[ωB97M-V without VV10//ωB97X-D3(BJ)] gaseous CrF2, name: chromium difluoride (remark: not checked against measurements): isotropic static electronic polarizability = 4.49 Å³
[ωB97M-V without VV10//ωB97X-D3(BJ)] gaseous FeI(CO)4, name: tetracarbonyliodoiron (remark: not checked against measurements): isotropic static electronic polarizability = 18.5 Å³
[ωB97M-V without VV10//ωB97X-D3(BJ)] gaseous SiMe2(NiPr2), name: (diisopropylamido)dimethylsilicon (remark: not checked against measurements): isotropic static electronic polarizability = 21.2 Å³
[ωB97M-V without VV10//ωB97X-D3(BJ)] gaseous W(CO)4(PF3), name: tetracarbonyl(trifluorophosphine)tungsten (remark: not checked against measurements): isotropic static electronic polarizability = 20.6 Å³
[ωB97M-V without VV10//ωB97X-D3(BJ)] gaseous Et2S, name: diethyl sulfide (remark: not checked against measurements): isotropic static electronic polarizability = 11.0 Å³